Crystal & Symmetry & System & Theory & Remark & ΔE$_{sub}$ [eV] \\
\hline
GaRhVTi & F$\bar{4}$3m & copper dopant on a rhodium site, 1 in 8 & SevenNet-0 (machine-learned potential) & - & 1.73 \\
Hf$_{2}$Ge$_{3}$SiN$_{8}$ & Cm & antimony dopant on a germanium site (3-fold site), 1 in 6 & HSE & doubtful: it includes the strain energy of another functional's geometry & 2.40 \\
BiPd$_{4}$Se & C2/m & platinum dopant on a palladium site (next to 1 Bi, 7 Pd and 3 Se), 1 in 16 & LDA & doubtful: it includes the strain energy of another functional's geometry & 0.49 \\
Al$_{5}$Ru$_{6}$Ta & C2/m & gold dopant on a ruthenium site (next to 7 Al, 6 Ru and 1 Ta), 1 in 18 & optB86b-vdW & doubtful: it includes the strain energy of another functional's geometry & -0.04 \\
Al$_{2}$Ni$_{3}$Sr & P6/mmm & indium dopant on an aluminum site, 1 in 12 & r²SCAN & - & 0.80 \\
hexagonal diamond Si & P63/mmc & W substituting for Si, 1 in 36 & r²SCAN & doubtful: it includes the strain energy of another functional's geometry & 3.70 \\
W$_{2}$Ti$_{2}$C$_{3}$ & R3m & hafnium dopant on a titanium site (3-fold site), 1 in 8 & GGA-PBEsol & - & 0.20 \\
Ga$_{2}$AgLiS$_{4}$ & I$\bar{4}$ & lead dopant on a silver site, 1 in 4 & GGA-PBEsol & - & 1.78 \\